We ran DD-PBE0 on HSE06 geometries on a substitutional Mn impurity at the Al site in alpha-Al2O3 [R-3c, No. 167] (charge 0, spin 2, about C1 symmetry, nucleus: Al with 6 O at 1.85 to 1.97 Å, 2.81 Å from the atom with the most spin) (remark: the isotropic part lacks core polarization) and found that its ²⁷Al isotropic hyperfine coupling constant is 2.35 MHz and its axial part b of the aluminum-27 hyperfine interaction (A∥ = A_iso + 2b) is 0.92 MHz.
When a substitutional Pd impurity at the Al site in wurtzite AlN (charge 0, spin 3/2, about C3v symmetry, nucleus: Al with 4 N at 1.88 to 1.89 Å, 3.11 Å from the atom with the most spin, mean of 3 alike) is calculated with hybrid DFT (HSE06) (remark: the isotropic part lacks core polarization), the ²⁷Al isotropic hyperfine coupling constant is -1.28 MHz and the axial part b of the aluminum-27 hyperfine interaction (A∥ = A_iso + 2b) is 0.46 MHz.